{"formula": "CdTe2Zn", "sg": "No. 160", "case": "(0001) in-plane biaxial strain of +2%", "xc": "PBE+rVV10L", "mean electron mass [m_e]": 0.06}
{"formula": "Al5As7Ga2", "sg": "No. 5", "case": "52% unlike-species pairs, C2 ordering", "xc": "PBE", "calculated band gap [eV]": 1.57}
{"formula": "Ag6CS", "sg": "No. 187", "case": "lattice parameters set to Ag6CSe values", "xc": "PBEsol", "calculated band gap [eV]": 0.00}
{"formula": "Ru", "case": "under +3.38% shear between [0001] and [1-100]", "xc": "PBEsol", "lowest optical phonon at the zone centre (negative if imaginary) [cm⁻¹]": 196.9}